DFT results

With r2SCAN, we obtain for Cu2NiSe3 (P-6m2, no. 187) (remark: doubtful: it includes the strain energy of another functional's geometry) a formation enthalpy of -0.13 eV per atom. Calculations on Na2Hf3Cl8 (R3m, no. 160) with WC (remark: doubtful: it includes the strain energy of another functional's geometry) yield a formation enthalpy of -1.56 eV per atom. Calculations on CaAgNiP2 (I-4m2, no. 119) with MACE-MPA-0 (machine-learned potential) yield a formation enthalpy of -0.53 eV per atom. With rev-vdW-DF2, we obtain for AlB5As6 (Amm2, no. 38) (remark: doubtful: it includes the strain energy of another functional's geometry) a formation enthalpy of 0.47 eV per atom. With WC, we obtain for Zr8Mo4CN3 (P-3m1) (remark: doubtful: it includes the strain energy of another functional's geometry) a formation enthalpy of -0.71 eV per atom. With LDA, we obtain for CuTa2P3F3 (Cm, no. 8) (remark: doubtful: it includes the strain energy of another functional's geometry) a formation enthalpy of -1.19 eV per atom. Calculations on BaPbHf2S6 (P4/mmm) with PBEsol yield a formation enthalpy of -1.41 eV per atom. With MACE-MPA-0 (machine-learned potential), we obtain for Nb2CO (R-3m) a formation enthalpy of -1.23 eV per atom.